Computed values

Within optB88-vdW//rev-vdW-DF2, the reaction 3 Ir(C2H4)2Cp(g) + 10 SiH3Cl(g) → Ir3Si5(s) + 3 CpH(g) + 5 SiCl2(g) + 6 C2H4(g) + 27/2 H2(g) (remark: this method missed its lab check, putting depositions too far uphill) is found to have a ΔE_elec of reaction of 1.00 eV, a ΔG_rxn (200 °C, each gas at 1 bar) of -8.79 eV, a ΔG_rxn (300 °C, each gas at 1 bar) of -10.64 eV and a ΔG_rxn (400 °C, each gas at 1 bar) of -12.50 eV.
Within rev-vdW-DF2, the reaction Ru(CH2CHCHCH2)(PhEt)(g) + 8 H2(g) → Ru(s) + 4 C2H4(g) + 4 CH4(g) (PhEt: ethylbenzene) (remark: this method missed its lab check, putting depositions too far uphill) is found to have a ΔE_elec of reaction of -3.66 eV, a ΔG_rxn (200 °C, each gas at 1 bar) of -2.96 eV, a ΔG_rxn (300 °C, each gas at 1 bar) of -3.03 eV and a ΔG_rxn (400 °C, each gas at 1 bar) of -3.06 eV.
Within optB88-vdW//rev-vdW-DF2, the reaction 4/3 NiAl(s) + Al(CH3)2Cl(g) → 2/3 Ni2Al3(s) + 1/3 AlCl3(s) + 1/2 C(s) + 3/2 CH4(g) (remark: this method missed its lab check, putting depositions too far uphill) is found to have a ΔE_elec of reaction of -1.41 eV, a ΔG_rxn (200 °C, each gas at 1 bar) of -1.22 eV, a ΔG_rxn (300 °C, each gas at 1 bar) of -1.18 eV and a ΔG_rxn (400 °C, each gas at 1 bar) of -1.15 eV.
the reaction RuCl2(CO)3(g) + 4 [AlH(CH3)2]2(g) → RuAl6(s) + 2 AlCl(g) + 3 CO(g) + 4 H2(g) + 16 CH3(g) was studied in optB88-vdW//rev-vdW-DF2 (remark: this method missed its lab check, putting depositions too far uphill), where its ΔE_elec of reaction equals 32.33 eV, its ΔG_rxn (200 °C, each gas at 1 bar) equals 17.50 eV, its ΔG_rxn (300 °C, each gas at 1 bar) equals 14.81 eV and its ΔG_rxn (400 °C, each gas at 1 bar) equals 12.14 eV.
Within r2SCAN+rVV10//rev-vdW-DF2, the reaction 2 Ir(EtCp)(cod)(g) + 9 Al(CH3)3(g) → Ir2Al9(s) + 57/2 C2H4(g) + 9/2 H2(g) (cod: 1,5-cyclooctadiene) (remark: this method missed its lab check, putting depositions too far uphill) is found to have a ΔE_elec of reaction of 14.54 eV, a ΔG_rxn (200 °C, each gas at 1 bar) of -0.56 eV, a ΔG_rxn (300 °C, each gas at 1 bar) of -3.40 eV and a ΔG_rxn (400 °C, each gas at 1 bar) of -6.20 eV.
Within RPBE//rev-vdW-DF2, the reaction Sc(acac)3(g) + 3 [Al(N(CH3)2)3]2(g) → Al3Sc(s) + 3 Al(N(CH3)2)2(acac)(g) + 12 CH3NCH2(g) + 6 H2(g) (acac: acetylacetonate) (remark: this method missed its lab check, putting depositions too far uphill) is found to have a ΔE_elec of reaction of 15.45 eV, a ΔG_rxn (200 °C, each gas at 1 bar) of 0.16 eV, a ΔG_rxn (300 °C, each gas at 1 bar) of -2.53 eV and a ΔG_rxn (400 °C, each gas at 1 bar) of -5.24 eV.
Within rev-vdW-DF2, the reaction 2 Co(CO)3(NO)(g) + 1/2 Si2Cl6(g) + 13/2 H2(g) → Co2Si(s) + 6 CO(g) + 3 HCl(g) + 2 NH3(g) + 2 H2O(g) (remark: this method missed its lab check, putting depositions too far uphill) is found to have a ΔE_elec of reaction of 0.13 eV, a ΔG_rxn (200 °C, each gas at 1 bar) of -2.33 eV, a ΔG_rxn (300 °C, each gas at 1 bar) of -2.96 eV and a ΔG_rxn (400 °C, each gas at 1 bar) of -3.56 eV.
the heterogeneous reaction Ti(CH3)Cl3(gas) + 6 SiHCl3(gas) → TiSi2(solid) + SiCl3CH3(gas) + 3 SiCl4(gas) + 6 HCl(gas) was studied in RPBE//rev-vdW-DF2 (remark: this method missed its lab check, putting depositions too far uphill), where its ΔE_elec of reaction equals 3.89 eV, its ΔG_rxn (200 °C, each gas at 1 bar) equals 2.46 eV, its ΔG_rxn (300 °C, each gas at 1 bar) equals 2.18 eV and its ΔG_rxn (400 °C, each gas at 1 bar) equals 1.89 eV.
the reaction Co(acac)3(g) + 1/2 H2(g) + 2 SiH4(g) → CoSi2(s) + 2 CH2CO(g) + 5 C2H4(g) + CO(g) + 3 H2O(g) (acac: acetylacetonate) was studied in rev-vdW-DF2 (remark: this method missed its lab check, putting depositions too far uphill), where its ΔE_elec of reaction equals 4.49 eV, its ΔG_rxn (200 °C, each gas at 1 bar) equals -1.53 eV, its ΔG_rxn (300 °C, each gas at 1 bar) equals -2.77 eV and its ΔG_rxn (400 °C, each gas at 1 bar) equals -3.99 eV.
the reaction 2 Ni(dmap)2(g) + 2 SiCl4(g) → Ni2Si(s) + 2 CH3N(CH3)CH2C(CH3)O(g) + 2 CH3NCH2(g) + SiCl2(g) + 3 C2H2(g) + 6 HCl(g) + 2 H2O(g) (dmap: 1-dimethylamino-2-propoxide) was studied in rev-vdW-DF2 (remark: this method missed its lab check, putting depositions too far uphill), where its ΔE_elec of reaction equals 15.22 eV, its ΔG_rxn (200 °C, each gas at 1 bar) equals 3.88 eV, its ΔG_rxn (300 °C, each gas at 1 bar) equals 1.81 eV and its ΔG_rxn (400 °C, each gas at 1 bar) equals -0.26 eV.
the reaction NiCp(NO)(g) + 4 Al(CH3)3(g) → NiAl3(s) + AlCp(g) + HCN(g) + CO(g) + 5/2 H2(g) + 10 CH3(g) was studied in RPBE//rev-vdW-DF2 (remark: this method missed its lab check, putting depositions too far uphill), where its ΔE_elec of reaction equals 17.26 eV, its ΔG_rxn (200 °C, each gas at 1 bar) equals 9.49 eV, its ΔG_rxn (300 °C, each gas at 1 bar) equals 8.16 eV and its ΔG_rxn (400 °C, each gas at 1 bar) equals 6.84 eV.
the reaction Ru(dmbd)(CO)3(g) + 2 [Al(CH3)2Cl]2(g) → RuAl2(s) + 2 Al(CH3)Cl2(g) + dmbd(g) + 3 CO(g) + 6 CH3(g) (dmbd: 2,3-dimethylbutadiene) was studied in optB88-vdW//rev-vdW-DF2 (remark: this method missed its lab check, putting depositions too far uphill), where its ΔE_elec of reaction equals 14.52 eV, its ΔG_rxn (200 °C, each gas at 1 bar) equals 7.39 eV, its ΔG_rxn (300 °C, each gas at 1 bar) equals 6.09 eV and its ΔG_rxn (400 °C, each gas at 1 bar) equals 4.80 eV.
the reaction Rh(CH2CHCH2)(CO)2(g) → Rh(s) + 11/4 C(s) + CO2(g) + 5/4 CH4(g) was studied in r2SCAN+rVV10//rev-vdW-DF2 (remark: this method missed its lab check, putting depositions too far uphill), where its ΔE_elec of reaction equals -3.10 eV, its ΔG_rxn (200 °C, each gas at 1 bar) equals -3.51 eV, its ΔG_rxn (300 °C, each gas at 1 bar) equals -3.59 eV and its ΔG_rxn (400 °C, each gas at 1 bar) equals -3.67 eV.
the reaction 5/2 TiAl(s) + TiF4(g) → 7/6 Ti3Al(s) + 4/3 AlF3(s) was studied in RPBE//rev-vdW-DF2 (remark: this method missed its lab check, putting depositions too far uphill), where its ΔE_elec of reaction equals -0.80 eV, its ΔG_rxn (200 °C, each gas at 1 bar) equals 0.34 eV, its ΔG_rxn (300 °C, each gas at 1 bar) equals 0.56 eV and its ΔG_rxn (400 °C, each gas at 1 bar) equals 0.78 eV.
the reaction 9 NiSi2(s) + Ni(tmeda)Cl2(g) → 1/2 Si3N4(s) + 10 NiSi(s) + 6 SiC(s) + 1/2 SiCl4(g) + 8 H2(g) (tmeda: tetramethylethylenediamine) was studied in r2SCAN+rVV10//rev-vdW-DF2 (remark: this method missed its lab check, putting depositions too far uphill), where its ΔE_elec of reaction equals -6.21 eV, its ΔG_rxn (200 °C, each gas at 1 bar) equals -11.88 eV, its ΔG_rxn (300 °C, each gas at 1 bar) equals -12.68 eV and its ΔG_rxn (400 °C, each gas at 1 bar) equals -13.50 eV.
Within rev-vdW-DF2, the reaction Rh(acac)(cod)(g) + 3/4 CH3OH(g) → Rh(s) + CH2CO(g) + 5 C2H4(g) + 7/4 CO(g) (acac: acetylacetonate, cod: 1,5-cyclooctadiene) (remark: this method missed its lab check, putting depositions too far uphill) is found to have a ΔE_elec of reaction of 6.03 eV, a ΔG_rxn (200 °C, each gas at 1 bar) of 0.48 eV, a ΔG_rxn (300 °C, each gas at 1 bar) of -0.55 eV and a ΔG_rxn (400 °C, each gas at 1 bar) of -1.57 eV.